Calculated properties

* organosilicate glass (SiCOH) with one methyl group to three Si (modelled as Si30C10O55H30), reaction Si-O + HBr → Si-Br + H-O of one molecule with one Si-O bond, at one 1.61 Å bond picked as typical, with the attacked Si bonded to 4 O, and the leaving O to 2 Si at an angle of 138° to the bond, at the transition state: r2SCAN+rVV10 (remark: the glass is a bond-switching model) net Bader charge of the silicon atom under attack 3.12 e, QTAIM charge of the leaving O atom -1.48 e, Bader effective charge of the Br atom originating from the molecule -0.66 e, net Bader charge on the transferring H 0.65 e
* a shorted capacitor of tetragonal (P4mm) PbZr0.5Ti0.5O3 (001) between TiN(001) electrodes, 17 cation planes thick, ending in (Zr,Ti)O2, ordered alloy, rock-salt TiN strained to fit the film, abrupt single-domain model, at the interface that the polarization points toward: r2SCAN+rVV10 (remark: not checked against measurements; the electrode is strained by up to 5.5%) interlayer spacing between the last cation layer of the film and the first electrode layer 2.11 Å, intralayer buckling of the electrode's 1st layer 0.09 Å, Bader charge per unit area of the electrode half nearer the interface 0.98 e/nm², mean QTAIM charge of the outermost O atoms in the film -1.32 e, signed distance from the film's outermost cation plane to its outermost oxygen atom (outward positive) -0.11 Å
* Zr at the coincidence interface of Mo(110) with bcc Ta(110), one solute atom per 0.63 nm², matched at 9:8 surface cells, rotated by 19.5°, Ta strained by 1.1% and 1.1%: RPBE (remark: the same calculation in r2SCAN missed its lab check; an idealized interface, with no sites tried inside the Ta; an atom of the conductor has entered the other material) Rice-Wang change in work of separation per solute atom, solute on the Ta fracture surface (negative if embrittling) 0.46 eV
* Al-doped Zn2SnO4 (P4122) with 3.12% of the Zn sites substituted (7.7×10²⁰ cm⁻³), periodic array of neutral dopants, site beside 6 O, at the undoped r2SCAN lattice, no spin-orbit coupling: r2SCAN (remark: the same calculation in HSE06 missed its lab check) computed ΔEg (undoped host, same electron density, jellium background) -0.010 eV, upward shift of the absorption onset energy (pristine host, same electron density, uniform neutralising background) 0.955 eV, Drude effective mass of the pure host with as many conduction electrons on a homogeneous positive background 0.398 m0, unscreened plasma frequency of the undoped host with the same number of electrons in a jellium background 1.63 eV
* reaction Ru(hfac)2(CO)2* + O* → Ru(hfac)2(CO)* + CO2* on Ru(0001) precovered with 5.0 O per nm², 1.59 nm² cell, hfac: hexafluoroacetylacetonate: harmonic transition-state theory on RPBE//rev-vdW-DF2 (remark: the barrier may be too high, as the path starts above the reactants' lowest state; a lower path, on which other bonds change too, may exist; may be too fast, as any rise to the separated fragments isn't counted) base-10 logarithm of the per-site forward rate constant in s⁻¹ at 200 °C and unit coverages -6.9, base-10 logarithm of the per-site forward rate constant in s⁻¹ at 300 °C and unit coverages -3.5, base-10 logarithm of the per-site forward rate constant in s⁻¹ at 400 °C and unit coverages -1.0
* SiOₓ glass (x = 1.75, simulated as Si40O70), reaction Si-O + HCl → Si-Cl + H-O of one molecule with one Si-O bond, at one 1.64 Å bond picked for a low product, with the attacked Si bonded to 3 O and 1 Si, and the leaving O to 2 Si at an angle of 139° to the bond: transition-state theory on r2SCAN+rVV10 (remark: not checked against measurements; the glass is a bond-switching model; rough, as the saddle's unstable mode wasn't resolved; no tunnelling or back reaction) log₁₀ A (pre-exponential factor A in s⁻¹, with zero-point correction, 900 °C) 12.3
* one Nb atom on free-standing monolayer 1H-MoS2 with Nb in place of one Mo: RPBE on r2SCAN+rVV10 geometries (remark: not checked against measurements; a trap on the path costs more to leave; assumes that the spin changes freely) barrier to cross the sheet from its landing position 2.72 eV
* HfO2 (Pca21), Mg on Hf's site next to Ta on Hf's site, charge 0, spin 1/2, about C1 symmetry, nucleus: Ta with 7 O at 1.86 to 2.22 Å, part of the defect, 3.49 Å from the atom with the most spin: DD-PBE0 on HSE06 geometries (remark: transition-metal guests' couplings missed their lab check; this charge is never the stable one; the electron may be partly the host's own; the isotropic part lacks core polarization) A_dip(¹⁸¹Ta) (A∥ = A_iso + 2A_dip) 0.11 MHz
* reaction SiCH3* → CH3* + Si* on Si/Ti-terminated C54-TiSi2(131) (axes a < b < c): RPBE//rev-vdW-DF2 (remark: not checked against measurements) reaction energy relative to isolated adsorbed species, without coadsorbate interactions 0.26 eV
* gas-phase reaction Al(CH3)3 + SiCl(OSiH3)3 → Al(CH3)2Cl + Si(CH3)(OSiH3)3, second reactant: a molecular model of a chloride; surface modeled: silica: transition-state theory with Eckart tunneling on ωB97M-V//ωB97X-D3(BJ) (remark: not checked against measurements) base-10 logarithm of the high-pressure-limit probability of reaction per collision at 100 °C -17.6, base-10 logarithm of the high-pressure-limit probability of reaction per collision at 200 °C -15.4, base-10 logarithm of the high-pressure-limit probability of reaction per collision at 300 °C -13.8, base-10 logarithm of the high-pressure-limit probability of reaction per collision at 400 °C -12.7
* *SiBrN(CH3)2 → *N(CH3)2 + *SiBr on the Si-terminated (110) facet of Mo5Si3: rev-vdW-DF2 N–Si distance in the transition state, breaking bond 2.52 Å, imaginary frequency of the transition state (magnitude, rigid slab) 134 cm⁻¹, total net Bader charge of the adsorbed species in the TS geometry -0.58 e, ZPE difference between transition state and initial state -0.01 eV
* the gas-phase reaction MoH2Cp2 + SiCl(OSiH3)3 → MoHCp2Cl + SiH(OSiH3)3, second reactant: a molecular model of a chloride; surface modeled: silica: ωB97M-V//ωB97X-D3(BJ) (remark: not checked against measurements) ΔH‡ (298 K, singlet path, vs. separated reactants) 139.7 kJ mol⁻¹
* transition state in the aqueous oxidation of the Ge-Ge bond of GeH2(GeH3)-GeH3 (a cluster model of germanium) by H2O2, 6 further explicit waters, etchant at 1 mol/L, one-step oxidation; at this point: 2 Ge-O bonds form, Ge-Ge breaks and O-O breaks: ωB97M-V/SMD//B3LYP-D4 Ge–Ge(leaving group) Wiberg bond index 0.78, q_IAO(central Ge) 0.30 e, IAO partial charge of the leaving germanium atom 0.27 e, bond order (Wiberg) of the nascent Ge–O bond 0.28
* a free-standing (110) film of 4 cation layers cut from rutile (P42/mnm) TiO2, 2×1 cell, with 1 × (O replaced by 2 Cl) on each face per 38 Å² cell: r2SCAN+rVV10 (remark: not checked against measurements) cation sublattice layer spacing L1–L2 (L1 at the surface, both faces averaged) 3.295 Å, cation sublattice layer spacing L2–L3 (L1 at the surface, both faces averaged) 3.279 Å
* magnesium oxide (MgO), Re_{Mg}, charge +2, 3 unpaired electrons, no free-carrier scattering, 1e20 defects/cm³: r2SCAN + T-matrix and Boltzmann transport (remark: this method missed its lab check on dopants that give free carriers; leaves out scattering by the defect's spin or reorientation) average phonon-defect scattering rate at 2 THz due to the mass difference only 9.9 ns⁻¹, average phonon-defect scattering rate at 3 THz due to the mass difference only 420 ns⁻¹, average phonon-defect scattering rate at 4 THz due to the mass difference only 200 ns⁻¹, average phonon-defect scattering rate at 6 THz due to the mass difference only 47 ns⁻¹, average phonon-defect scattering rate at 8 THz due to the mass difference only 27 ns⁻¹, average phonon-defect scattering rate at 12 THz due to the mass difference only 22 ns⁻¹
* intermediate in the aqueous cleavage of the Si-O bond of Si-OH at a corner of the cube Si8O12, whose other corners bear H (a cluster model of SiO2) by OH⁻, 3 further explicit waters, etchant at 1 mol/L, associative path; at this point: adduct: B3LYP-D4/C-PCM Si–O distance to the leaving group 1.692 Å
* SiGe:V (F-43m, N_V = 7.3×10²⁰ cm⁻³, 3.12% of Ge sites), ordered alloy, periodic array of neutral dopants, at the undoped r2SCAN lattice, no spin-orbit coupling: HSE06 on r2SCAN geometries (remark: not checked against measurements) ΔEV on doping (host-core aligned) -0.035 eV, spectral weight retained by the valence band edge 88 %, V character at the top of the valence band 9.4 %, CBM shift upon doping, with host-core alignment 0.050 eV, retained spectral weight at the conduction band minimum (CBM) 83 %, V share of the CB edge 10 %
* monoclinic zirconia (P21/c), Ti_{Zr}–Sc_{Zr} complex, charge 0, spin 1/2, about C1 symmetry, nucleus: Zr with 7 O at 2.04 to 2.26 Å, 2.18 Å from the atom with the most spin: r2SCAN on HSE06 geometries (remark: a lower, rearranged state exists; the isotropic part lacks core polarization; in a test radical the isotropic part was over 25% off the all-electron value) axial hyperfine parameter b of ⁹¹Zr (defined by A∥ = a + 2b) 0.32 MHz
* bare β-Ga2O3(010), ordered monolayer of the alcohol C4H10O (R-OH → RO* + H*, R = butyl, H* on a surface anion), 1.46 molecules per nm², 1 per cell: rev-vdW-DF2 (remark: this kind of calculation missed its lab check; such changes were mostly too negative; includes a rearrangement of the surface) coating-induced work function change Δφ from the vacuum level shift under flat-band conditions -0.17 eV
* iridium monosilicide (IrSi) (Pnma), Ti_{Si}: r2SCAN (remark: not checked against measurements) solution energy of Ti relative to bulk Ti and bulk Si 0.38 eV
* gas-phase dissociative ionization e⁻ + Zr(tBu)(OMe)3 → Zr(tBu)(OMe)2⁺ + OCH3 + 2 e⁻: r2SCAN-D4//ωB97X-D3(BJ) (remark: not checked against measurements) 0 K thermochemical threshold energy 10.20 eV
* gas-phase protonolysis Al(CH3CH(CH3)O)(CH3)(NH2) + NH3 → Al(CH3CH(CH3)O)(NH2)2 + CH4: CCSD(T)//ωB97X-D3(BJ) enthalpy change of the reaction at 298 K -84.6 kJ mol⁻¹
* BaZrO3 perovskite with 2 Al on Zr sites and 1 oxygen vacancy per 8 f.u., lowest arrangement found, stress-free, space group Amm2: r2SCAN+rVV10 (remark: not checked against measurements; its symmetry isn't settled) effective number of neighbours coordinating zirconium 5.9, largest Zr displacement magnitude u_max from ideal positions 0.01 Å, average length of the bonds to aluminum 1.908 Å, min. Al bond length 1.802 Å, effective number of neighbours coordinating aluminum 4.8, largest Al displacement magnitude u_max from ideal positions 0.29 Å
* InGaZnO4:W (R3m) at a doping concentration of 4.9×10²⁰ cm⁻³ (4% of Zn replaced), crystal with Ga and Zn in separate layers, periodic array of neutral dopants, at the undoped r2SCAN lattice, site symmetry 3m, no spin-orbit coupling: LAK on r2SCAN geometries (remark: not checked against measurements) W share of the CB edge 0.4 %, difference in conduction band edge energy between spin channels (minority minus majority) 0.015 eV